Simulation summary

| Formula | Symmetry | Case | Theory | Electron affinity χ [eV] |
|---|---|---|---|---|
| AlGa2As3 | P3m1 | (11-20) facet, 10.1 Å film | PBE+D3(BJ) | 4.30 |
| silver monochloride | - | (001)-oriented film, about 11 Å thick, with K for the outermost Ag | PBE0@PBE | 0.78 |
| GaIn2Sb3 | Imm2 | (100) facet, 9.0 Å film | r²SCAN | 3.86 |
| InGaPSb | R3m | (11-20) surface, 6.3 Å film | PW91 | 4.66 |